First-principles data

compound  system  method  remark  lg(r_net / s⁻¹) per site, competing pathways excluded, T = 150 °C  lg(r_net / s⁻¹) per site, competing pathways excluded, T = 250 °C  lg(r_net / s⁻¹) per site, competing pathways excluded, T = 350 °C
amorphous SiO2 surface with an OH density of 4.1 nm⁻²  reaction Ru(tmm)(CO)3 → Ru(tmm)(CO)2* + CO (Ru(tmm)(CO)3 = tricarbonyl(trimethylenemethane)ruthenium) at a full inhibitor layer of butyl(dimethylamino)dimethylsilane (bound by SiMe2(nBu)(NMe2) + H* → SiC6H15* + C2H7N; 2.1 per nm²), less one molecule per cell,, 1.45 nm² cell, gas at 10 Pa  transition-state theory on rev-vdW-DF2//r2SCAN+rVV10  not checked against measurements; one patch of a glass that a learned potential made; the slab has a lower form; with estimated vibrations  -16.6  -13.7  -11.8